Simulation summary

* Be₁₃Se₁₅ [Pmmn, no. 59]: r2SCAN+rVV10 average volume per atom 17.7 Å3/atom
* zircon-type scandium phosphate: r²SCAN ρ_calc 3.69 g/cm³, energy relative to the most stable decomposition products -151 meV per atom, atomization energy per atom 6.29 eV per atom [observed: density 3.71 g/cm³ (pretulite, calculated from X-ray cell)]
* Cs₄MgS₃ [P-1, no. 2]: r²SCAN computed E_g 2.85 eV
* copper manganite (CuMn₂O₄) [Imma, no. 74]: r2SCAN+U highest magnetic moment on any atom 3.49 μB, Fermi-level spin polarization magnitude 100 %, magnetic energy difference ΔE = E_other − E_FM (lowest-energy other order) 10 meV per magnetic atom
* ScTi₂Tc₄ [R-3m, no. 166], (11-23)-oriented surface: r²SCAN E_surf 2.77 J/m^2
* Rb₂Ag₂HfTe₄ [P4₂/mcm, no. 132], H interstitial defect (Hᵢ): the study of a defect (r2SCAN, against HSE06's band edges) mid-gap defect formation energy in the most favourable chemical-potential limit 1.70 eV, defect formation energy of interstitial hydrogen in the +1 charge state for E_F at the top of the valence band 1.19 eV
* TiGe₂O₆ [Pbcn, no. 60]: r²SCAN K_0 252 GPa
* cobalt distannide (CoSn₂) [I4/mcm, no. 140], (101)-oriented surface: r²SCAN E_surf 0.72 J/m^2